amorphous In-Ga mixed oxide with a molar In-to-Ga ratio of 1:2, O atom (bonded to 2 In and 2 Ga; 3.43 Å from the defect) at interstitial H (charge -1; as a hydroxyl; nearest metals Ga at 2.5 Å, Ga at 2.6 Å, In at 2.7 Å, In at 3.2 Å and Ga at 3.2 Å) / r²SCAN (remark: not checked against measurements; a learned potential made the glass; metals trap two of the electrons, and in HSE06 such forms are almost never as stable as charge +1; without the cell's charged background, about 0.2 eV higher per unit of positive charge; with the core hole its sign may differ) / initial-state O 1s core-level binding energy shift relative to the O average in the defect-free film 0.41 eV / O 1s binding energy shift in the initial-state approximation, relative to the same atom without the defect -0.23 eV